Computed values

PtSnS₄ (space group P2/m), external pressure of 1 GPa
functional: PBE+D3(BJ)
length of lattice vector a: 5.160 Å
lattice parameter b: 3.628 Å
c-axis lattice parameter: 6.248 Å
volumetric mass density: 6.276 g cm⁻³
mean nearest-neighbour distance: 2.426 Å
shortest bond length from Sn to its first coordination sphere: 2.545 Å